Computed values

We ran vdW-DF3-opt1 on Sc3ZnGa2 (space group P-3m1) and found that its DOS within ~0.4 eV of E_F is 0.607 states/eV per atom.
We ran HSE06 hybrid DFT on Zr6TiC7 (space group R-3m) and found that its DOS within ~0.4 eV of E_F is 0.113 states/eV per atom.
When the neutral V_C defect (next to 6 Ti) in Ta2Ti3C5 (space group R-3m, no. 166) (40-atom supercell) is calculated with r²SCAN+SOC, the DOS within ~0.4 eV of E_F is 0.268 states/eV per atom.
When MgSc3Pd12 (space group P4/mmm) is calculated with GGA-PBEsol, the DOS within ~0.4 eV of E_F is 0.775 states/eV per atom.